DFT results

| formula | symmetry | system | theory | remark | CBM effective mass [m_0] |
|---|---|---|---|---|---|
| Ga5Al3Te3Se5 | No. 156 | at p = 1 GPa | rev-vdW-DF2 | doubtful | 0.38 |
| Sr4PSbICl | No. 2 | P-1 ordered phase | r2SCAN | - | 0.42 |
| Cs4Au2PAs | No. 38 | - | TM | - | 0.36 |
| K2TlInSb2 | No. 8 | - | LAK | - | 0.20 |